Calculated properties

Compound	System	Functional	Remark	Principal component of A(¹⁷⁷Hf) with the smallest absolute value [MHz]	¹⁷⁷Hf A-tensor eigenvalue of intermediate magnitude [MHz]	¹⁷⁷Hf HFC principal value Aii (greatest in magnitude) [MHz]
monoclinic hafnium(IV) oxide	Zr_Hf-Ba_Hf, charge -1, spin 1/2, about C1 symmetry, nucleus: Hf with 7 O at 2.00 to 2.74 Å, 2.74 Å from the atom with the most spin	hybrid DFT (HSE06)	this charge is never the stable one; the isotropic part lacks core polarization	-14.8	-15.7	-16.0